Simulation summary

- GaAl2InSe6 in No. 146: DFT (LDA) crystal density 5.555 g/cm3, mean distance to the closest neighbouring atom 2.524 Å, a 6.495 Å, unit cell dimension c 17.49 Å, mean distance between the Se site and its first-shell neighbors 2.570 Å
- Ga3P2As in No. 44: PET-MAD-S 1.6 (machine-learned potential) Θ_D (elastic) 379.9 K
- InTlSSe in No. 123, ε_biax = +2.4% in the (100) plane: DFT-PBE DOS within ~0.2 eV of E_F 0.533 states/eV per atom, Fermi-surface average of v_F 6.862 10⁵ m/s, total energy per atom referenced to zero strain 5.828 meV per atom, mean in-plane normal stress in the tension-positive convention 1.546 GPa
- NiLi2O2F in No. 12: PBE+U maximum local spin moment 1.130 Bohr magnetons
- Ge3C2 in No. 8: DFT-PBE minimum distance from C to its nearest neighbors 1.499 Å, longest C–neighbour distance in the first coordination sphere 2.259 Å
- NbHfCaKO6 in No. 216: DFT-PBEsol (remark: doubtful) harmonic average of the effective mass of holes over crystal directions 1.395 m_0
- Zn3LuPAs2 in No. 187: DFT (LDA) calculated minimum direct band gap 0.701 eV
- ordered Hg0.25Zn0.75S in No. 156, ε_biax = +1.5% in the (0001) plane: Stillinger-Weber (force field) cell volume per atom 21 Å³/atom
- Pd3PtCo3W in No. 115: EAM (force field) wavenumber of the lowest-lying optical phonon at the Brillouin zone centre (negative if imaginary) 93.05 cm⁻¹
- rutile NbO2 in No. 136: DFT (LDA) DOS within ~0.2 eV of E_F 0.492 states/eV per atom
- Au2InAs2P in No. 156: TPSS (remark: doubtful: it includes the strain energy of another functional's geometry) formation enthalpy 0.3 eV atom⁻¹
- IrMn3N in No. 221, ε_biax = -0.5% in the (001) plane: DFT-PBEsol (remark: doubtful) DOS within ~0.2 eV of E_F 1.250 states/eV per atom, total energy per atom referenced to zero strain 1.245 meV per atom, mean in-plane normal stress in the tension-positive convention -3.679 GPa